Computed values

With r²SCAN ΔSCF on r²SCAN+rVV10 geometries, we obtain for a surface Mo atom (bonded to 10 Mo, and to N of the adsorbate; 0.1 Å above the adsorbate-free surface's top heavy atom; one of 5 alike) beside the adsorbed product of the step Ti(NMe2)3* → Ti(NMe2)2* + NMe2* (earlier: Ti(NMe2)4 dissociates at its bond to NMe2) on bare Mo(110) (coverage 0.89 per nm²) (remark: its lab check passed, but had no case like this; the product may have lower forms) a Mo 3d5/2 binding energy (referenced to the Fermi level, calibrated to one measured line) of 227.78 eV, a Mo 3d5/2 relative binding energy (substrate line set to zero) of -0.11 eV, a ΔBE_initial(Mo 3d5/2) vs. substrate peak of -0.01 eV and a final-state component of the Mo 3d5/2 CLS (referenced to the substrate line) of -0.10 eV.